uncovered (111) face of CoSi₂ with a terminal silicon–cobalt–silicon trilayer, F atom (bonded to Si of the surface) of reacted CF (split into C (on Si) and F (on Si)), θ = 0.91 nm⁻² by r2SCAN ΔSCF on r2SCAN+rVV10 geometries (remark: its lab check passed, but had no case like this; other products may be lower) -> E_B(F 1s) (E_F = 0, calibrated to one experimental line) 684.91 eV
antiparallel bilayer of CdI2-type PbCl2 on InSe in AbbA BaC stacking, stacking listed bottom to top, anions in uppercase, layers strained to a common in-plane lattice constant by HSE06 on r2SCAN+rVV10 geometries (remark: not checked against measurements) -> E_VBM relative to the top-surface vacuum level, at k = Γ + 0.19(K − Γ) -6.323 eV, VBM weight on layer 1 from the bottom 96 %, VBM weight on layer 2 from the bottom 4 %, E_CBM(Γ) − E_vac (top side) -4.229 eV, layer-resolved CBM weight (layer 1, numbered bottom to top) 92 %, layer-resolved CBM weight (layer 2, numbered bottom to top) 8 %
W(110), with half a layer of O in threefold hollows (2×1), etch step *W + *OH + HCl(g) → *W-Cl + H2O(g) (HCl turning OH into H2O; once the site has reacted with 1 HCl), lateral cell area of 1.13 nm² by transition-state theory on r2SCAN+rVV10 (remark: not checked against measurements; a lower path may exist) -> common logarithm of the reaction frequency per free site in s⁻¹ at 25 °C, gas supplied at 1 Torr 4.4, common logarithm of the reaction frequency per free site in s⁻¹ at 250 °C, gas supplied at 1 Torr 3.6, common logarithm of the reaction frequency per free site in s⁻¹ at 600 °C, gas supplied at 1 Torr 3.3, log10 k (k in s⁻¹) at 25 °C, starting from the adsorbed state 6.5, log10 k (k in s⁻¹) at 250 °C, starting from the adsorbed state 9.1, log10 k (k in s⁻¹) at 600 °C, starting from the adsorbed state 10.5
wurtzite Ga0.75Sc0.25N with La on 16.7% of the cation sites, stress-free, one quasi-random Ga28Sc12La8N48 cell by r2SCAN+rVV10 -> volume per cation 26.80 Å3, c/a ratio 1.560, mean wurtzite internal parameter u 0.3900
pristine (100) surface of TiN, reaction HfCl4 → HfCl4* (between the inhibitors) at a full inhibitor layer of butanal (bound by butanal → C4H7O* + ½ H2; 5.6 per nm²), less one molecule per cell,, at a gas pressure of 10 Pa, in a 1.78 nm² simulation cell by transition-state theory on rev-vdW-DF2//r2SCAN+rVV10 (remark: not checked against measurements; from a constrained structure, not a true saddle; the top may be a constrained point on the way into the layer; with estimated vibrations) -> log10(k/s⁻¹) from the adsorbed state at 250 °C 9.8
CoSi [P2₁3], Co-rich by 0.2 at.% by r2SCAN + dilute-defect thermodynamics (remark: this method missed its lab check on diffusion in compounds) -> Q_eff (E_f + E_m) for diffusion via Co vacancies at 300 °C 4.97 eV, Q_eff (E_f + E_m) for diffusion via Si vacancies at 300 °C 1.91 eV, E_a = E_f + E_m for diffusion mediated by Co antisite-vacancy pairs at 300 °C, effective value 1.73 eV, E_a = E_f + E_m for diffusion mediated by Si antisite-vacancy pairs at 300 °C, effective value 9.94 eV, effective activation energy for diffusion via the Co interstitial at 300 °C (formation + migration) 5.31 eV, effective activation energy for diffusion via the Si interstitial at 300 °C (formation + migration) 7.78 eV
gas-phase ion-pair formation e⁻ + SiCpMe3 → SiMe3⁺ + Cp⁻ + e⁻ by ωB97M-V//ωB97X-D3(BJ) (remark: not checked against measurements) -> minimum energy thermochemically required for the reaction at 0 K 7.57 eV
gas-phase reaction BBr3 + H2S → BBr2(SH) + HBr by CCSD(T)//PBE0-D3(BJ) (remark: not checked against measurements; the barrier from the reactants' complex may be much higher) -> single-step enthalpy barrier at 298 K from separated reactants 74.1 kJ mol⁻¹